* [SnF₃(OH)(H₂O)₂] in water, singlet octahedral complex: ωB97M-V/SMD//B3LYP-D4 with no outer waters lowest Wiberg bond order from Sn to F 0.48, highest Wiberg bond order from Sn to F 0.50, Wiberg bond order from Sn to hydroxide 0.66, Wiberg bond order from Sn to water 0.32